Q: What does PBE0-D3(BJ)/SMD//B3LYP-D4 give for Si-H bond oxidation by ClO⁻ in water (Si cluster model Si(SiH3)F2-H) (3 extra explicit H2O, [etchant] = 1 M, multistep oxidation, not the lowest path found) (remark: this method missed its lab check; rough, as a constrained structure stands in for a saddle; only the oxidant's O transfer was searched, and its Cl transfer may be much faster)?
A: The Gibbs energy barrier at 25 °C (largest rise from the reactants or any minimum reached first) is 48.6 kJ/mol.

Q: What does r²SCAN-D4/SMD//B3LYP-D4 give for the aqueous cleavage of the Si-Si bond of SiH-Si at a corner of a ten-atom cage cut from silicon and capped with H, as on a (111) face (a cluster model of silicon) by water (helped by H3PO4) (3 added explicit waters, c(etchant) = 1 mol/L, associative path instead of the lowest path located) (remark: this method missed its lab check)?
A: The Gibbs energy barrier at 25 °C (largest rise from the reactants or any minimum reached first) is 161.8 kJ/mol.

Q: What does LC-ωPBE-D3(BJ)/SMD//B3LYP-D4 give for H3PO4-mediated Ti–O bond scission in the TiO2 model cluster Ti(OH)3-OTi(OH)3 in water (explicit solvation by 2 extra H2O, etchant conc. 1 M, alternate mechanism to the lowest found, via initial addition of the new ligand to the metal) (remark: this method missed its lab check; the metal has fewer neighbors than in many solids, so may react far more easily than its film; the metal may hold too few waters; ωB97M-V's barriers on metals are below measured ones; forms with a further bridge, which can be much lower, were left out)?
A: The Gibbs energy barrier at 25 °C (largest rise from the reactants or any minimum reached first) is 49.4 kJ/mol.

Q: What does PBE0-D3(BJ)/SMD//B3LYP-D4 give for cleavage of the Si–O bond in Si(OSiH3)(CH3)2-OSiH3, a molecular model of low-k organosilicate glass, by the F⁻ ion in water (explicit solvation by 3 further H2O, 1 mol dm⁻³ etchant, by an associative mechanism) (remark: this method missed its lab check)?
A: The Gibbs energy barrier at 25 °C (largest rise from the reactants or any minimum reached first) is 88.5 kJ/mol and the log10 of the Eyring rate per bond in s⁻¹ (25 °C, 1 mol/L of etchant) is -2.7.

Q: What does ωB97M-V/SMD//B3LYP-D4 give for the aqueous cleavage of the Si-N bond of Si(NHSiH3)2(OH)-NHSiH3 (a cluster model of silicon nitride) by F⁻ with NH4⁺ (3 further explicit waters, etchant at 1 mol/L, its parts already together, associative path) (remark: this method missed its lab check; ωB97M-V's Si-N barriers are far below those from measured etch rates)?
A: The Gibbs energy barrier at 25 °C (largest rise from the reactants or any minimum reached first) is 44.5 kJ/mol and the log10 of the Eyring rate per bond in s⁻¹ (25 °C, 1 mol/L of preassociated etchant) is 5.0.

Task: estimate the LC-ωPBE-D3(BJ)/SMD//B3LYP-D4 result for the aqueous cleavage of the Ge-Ge bond of GeH2(GeH3)-GeH3 (a cluster model of germanium) by water (no further explicit waters, etchant at 1 mol/L, direct path with no adduct) (remark: this method missed its lab check; ωB97M-V's barriers for Ge and SiGe are far above those from measured etch rates).
Answer: Gibbs energy barrier at 25 °C (largest rise from the reactants or any minimum reached first) 218.2 kJ/mol and log10 of the Eyring rate per bond in s⁻¹ (25 °C, in pure water) -25.4

Task: estimate the ωB97M-V/C-PCM//B3LYP-D4 result for the breaking of the Hf-O bond in a cluster model of HfO2, Hf(OH)3-OHf(OH)3, on reaction with F⁻ in the aqueous phase (explicit solvation by 2 extra H2O, etchant conc. 1 M, alternate mechanism to the lowest found, via initial addition of the new ligand to the metal) (remark: this method missed its lab check; the metal has fewer neighbors than in many solids, so may react far more easily than its film; the metal may hold too few waters; ωB97M-V's barriers on metals are below measured ones; forms with a further bridge, which can be much lower, were left out).
Answer: Gibbs energy barrier at 25 °C (largest rise from the reactants or any minimum reached first) 64.3 kJ/mol

Task: estimate the DLPNO-CCSD(T)/CBS//B3LYP-D4 plus ωB97M-V/SMD solvation result for aqueous Si–N cleavage of the Si(NH2)2(OH)-NH2 cluster model of SiN_x with water as the reactant and NH3 as the promoter (3 added explicit waters, c(etchant) = 1 mol/L, associative path instead of the lowest path located) (remark: this method missed its lab check; ωB97M-V's Si-N barriers are far below those from measured etch rates).
Answer: Gibbs energy barrier at 25 °C (largest rise from the reactants or any minimum reached first) 69.2 kJ/mol

Task: estimate the LC-ωPBE-D3(BJ)/SMD//B3LYP-D4 result for water-induced Si–Si bond scission in the Si(SiH3)(OH)2-SiH3 cluster model of silicon in aqueous solution (no additional explicit waters, 1 M etchant, direct pathway without adduct formation) (remark: this method missed its lab check).
Answer: Gibbs energy barrier at 25 °C (largest rise from the reactants or any minimum reached first) 151.9 kJ/mol and log10 of the Eyring rate per bond in s⁻¹ (25 °C, in pure water) -13.8

Task: estimate the PBE0-D3(BJ)/SMD//B3LYP-D4 result for the Si-N cleavage reaction in silicon nitride wet etching by aqueous OH⁻ (model cluster Si(NH2)3-NH2) (explicit solvation by 2 further H2O, 1 mol dm⁻³ etchant, by an associative mechanism) (remark: this method missed its lab check; ωB97M-V's Si-N barriers are far below those from measured etch rates).
Answer: Gibbs energy barrier at 25 °C (largest rise from the reactants or any minimum reached first) 74.8 kJ/mol and log10 of the Eyring rate per bond in s⁻¹ (25 °C, 1 mol/L of etchant) -0.3

Q: What does ωB97M-V/C-PCM//B3LYP-D4 give for the aqueous oxidation of the Ge-Si bond of Ge(SiH3)F2-SiH3 (a cluster model of SiGe) by HO2⁻ (3 further explicit waters, etchant at 1 mol/L, an alternative to the lowest path found, multistep oxidation) (remark: this method missed its lab check; rough, as a constrained structure stands in for a saddle; ωB97M-V's barriers for Ge and SiGe are far above those from measured etch rates)?
A: The Gibbs energy barrier at 25 °C (largest rise from the reactants or any minimum reached first) is 58.1 kJ/mol.

Q: What does r²SCAN-D4/SMD//B3LYP-D4 give for the Nb-O bond-breaking step in wet etching of Nb2O5 (modeled by the NbO(OH)2-ONbO(OH)2 cluster) by liquid water (microsolvated by 3 additional waters, hydrolysis in pure water) (remark: this method missed its lab check; the metal has fewer neighbors than in many solids, so may react far more easily than its film; the metal may hold too few waters; ωB97M-V's barriers on metals are below measured ones; forms with a further bridge, which can be much lower, were left out)?
A: The Gibbs energy barrier at 25 °C (largest rise from the reactants or any minimum reached first) is 37.4 kJ/mol and the log10 of the Eyring rate per bond in s⁻¹ (25 °C, in pure water) is 6.2.

Task: estimate the PBE0-D3(BJ)/SMD//B3LYP-D4 result for the Si-N cleavage reaction in silicon nitride wet etching by aqueous H2F3⁻ (model cluster Si(NH2)(OH)2-NH2) (3 added explicit waters, c(etchant) = 1 mol/L, associative path instead of the lowest path located) (remark: this method missed its lab check; ωB97M-V's Si-N barriers are far below those from measured etch rates).
Answer: Gibbs energy barrier at 25 °C (largest rise from the reactants or any minimum reached first) 40.6 kJ/mol

Task: estimate the ωB97M-V/C-PCM//B3LYP-D4 result for the aqueous cleavage of the Ti-N bond of Ti(OOH)(OH)2-NHTi(OH)3 (a cluster model of titanium nitride in peroxide) by H3PO4 (with 3 extra explicit water molecules and 1 M etchant, route where the new group first attaches to the metal) (remark: this method missed its lab check; the metal has fewer neighbors than in many solids, so may react far more easily than its film; the metal may hold too few waters; ωB97M-V's barriers on metals are below measured ones; forms with a further bridge, which can be much lower, were left out).
Answer: Gibbs energy barrier at 25 °C (largest rise from the reactants or any minimum reached first) 39.6 kJ/mol and log10 of the Eyring rate per bond in s⁻¹ (25 °C, 1 mol/L of etchant) 5.9

Q: What does PBE0-D3(BJ)/SMD//B3LYP-D4 give for the aqueous cleavage of the Si-H bond of SiH(OH)2-H by HF (3 further explicit waters, etchant at 1 mol/L, associative path) (remark: this method missed its lab check)?
A: The Gibbs energy barrier at 25 °C (largest rise from the reactants or any minimum reached first) is 59.8 kJ/mol and the log10 of the Eyring rate per bond in s⁻¹ (25 °C, 1 mol/L of etchant) is 2.3.

Q: What does r²SCAN-D4/SMD//B3LYP-D4 give for Si-Si cleavage by OH⁻(aq) in silicon modeled as the SiH3-SiH3 cluster (explicit solvation by 4 further H2O, 1 mol dm⁻³ etchant, by an associative mechanism) (remark: this method missed its lab check)?
A: The Gibbs energy barrier at 25 °C (largest rise from the reactants or any minimum reached first) is 50.4 kJ/mol and the log10 of the Eyring rate per bond in s⁻¹ (25 °C, 1 mol/L of etchant) is 4.0.

Task: estimate the r²SCAN-D4/SMD//B3LYP-D4 result for the Si(OH)3-NHSiH3 + H2O reaction in aqueous solution (Si–N cleavage, silicon nitride cluster model) (no additional explicit waters, 1 M etchant, direct pathway without adduct formation) (remark: this method missed its lab check; ωB97M-V's Si-N barriers are far below those from measured etch rates).
Answer: Gibbs energy barrier at 25 °C (largest rise from the reactants or any minimum reached first) 121.1 kJ/mol and log10 of the Eyring rate per bond in s⁻¹ (25 °C, in pure water) -8.4

Q: What does ωB97M-V/C-PCM//B3LYP-D4 give for the aqueous cleavage of the W-O bond of WO2(OH)-OWO2OH (a cluster model of WO3) by HF2⁻ with NH4⁺ (3 further explicit waters, etchant at 1 mol/L, its parts already together, an alternative to the lowest path found, a path on which the metal first binds the new group) (remark: this method missed its lab check; the metal has fewer neighbors than in many solids, so may react far more easily than its film; the metal may hold too few waters; ωB97M-V's barriers on metals are below measured ones; forms with a further bridge, which can be much lower, were left out)?
A: The Gibbs energy barrier at 25 °C (largest rise from the reactants or any minimum reached first) is 71.7 kJ/mol.

Task: estimate the ωB97M-V/C-PCM//B3LYP-D4 result for the aqueous cleavage of the Ge-Ge bond of GeH2-Ge on an edge of a ten-atom cage cut from germanium and capped with H, as on a (100) face (a cluster model of germanium) by HF2⁻ (3 further explicit waters, etchant at 1 mol/L, direct path with no adduct) (remark: this method missed its lab check; rough, as its top isn't a saddle; ωB97M-V's barriers for Ge and SiGe are far above those from measured etch rates).
Answer: Gibbs energy barrier at 25 °C (largest rise from the reactants or any minimum reached first) 139.9 kJ/mol and log10 of the Eyring rate per bond in s⁻¹ (25 °C, 1 mol/L of etchant) -11.7

Task: estimate the LC-ωPBE-D3(BJ)/SMD//B3LYP-D4 result for aqueous Al-N scission with OH⁻ as the etching species (AlCl2(H2O)-NHAl(OH)2(H2O) cluster for AlN) (reactants plus 3 explicit H2O, etchant conc. 1 M, hydrolysis route) (remark: this method missed its lab check; the metal has fewer neighbors than in many solids, so may react far more easily than its film; the metal may hold too few waters; ωB97M-V's barriers on metals are below measured ones; forms with a further bridge, which can be much lower, were left out).
Answer: Gibbs energy barrier at 25 °C (largest rise from the reactants or any minimum reached first) 39.8 kJ/mol and log10 of the Eyring rate per bond in s⁻¹ (25 °C, 1 mol/L of etchant) 5.8

Q: What does PBE0-D3(BJ)/SMD//B3LYP-D4 give for the Si-C bond-breaking step in wet etching of low-k SiCOH (modeled by the Si(CH3)(OH)2-CH3 cluster) by HF in water (3 more waters included explicitly, 1 mol dm⁻³ etchant, proceeds dissociatively) (remark: this method missed its lab check)?
A: The Gibbs energy barrier at 25 °C (largest rise from the reactants or any minimum reached first) is 158.7 kJ/mol and the log10 of the Eyring rate per bond in s⁻¹ (25 °C, 1 mol/L of etchant) is -15.0.

Q: What does ωB97M-V/C-PCM//B3LYP-D4 give for the aqueous oxidation of the Ge-Si bond of GeH2(OH)-SiH3 (a cluster model of SiGe) by H2O2 with HCl (3 further explicit waters, etchant at 1 mol/L, its parts already together, multistep oxidation) (remark: this method missed its lab check; ωB97M-V's barriers for Ge and SiGe are far above those from measured etch rates)?
A: The Gibbs energy barrier at 25 °C (largest rise from the reactants or any minimum reached first) is 81.4 kJ/mol and the log10 of the Eyring rate per bond in s⁻¹ (25 °C, 1 mol/L of preassociated etchant) is -1.5.

Q: What does ωB97M-V/C-PCM//B3LYP-D4 give for the aqueous cleavage of the Ti-N bond of TiF3-NH2 (a cluster model of the oxidised surface of a nitride of Ti) by HO2⁻ (keeping its O-O bond) (3 further explicit waters, etchant at 1 mol/L, an alternative to the lowest path found, a path on which the metal first binds the new group) (remark: this method missed its lab check; the metal has fewer neighbors than in many solids, so may react far more easily than its film; the metal may hold too few waters; ωB97M-V's barriers on metals are below measured ones)?
A: The Gibbs energy barrier at 25 °C (largest rise from the reactants or any minimum reached first) is 37.7 kJ/mol.

Task: estimate the ωB97M-V/C-PCM//B3LYP-D4 result for Si–O bond cleavage in Si(OSiH3)(OH)F-OSiH3 (SiO2 cluster model) by OH⁻ and N(CH3)4⁺ in aqueous solution (3 additional explicit water molecules, 1 M preassociated etchant, associative pathway) (remark: this method missed its lab check).
Answer: Gibbs energy barrier at 25 °C (largest rise from the reactants or any minimum reached first) 52.8 kJ/mol and log10 of the Eyring rate per bond in s⁻¹ (25 °C, 1 mol/L of preassociated etchant) 3.5